Simulation summary

crystal; system; theory; remark; min E_seg vs. substitutional solute in bulk RuAl (E_seg < 0: segregation favored) [eV]
Ni substituting for Al at the Σ3 (111)[1-10] symmetric tilt grain boundary in RuAl with the CsCl structure; one solute per 0.62 nm² of boundary area; RPBE; not checked against measurements; -0.31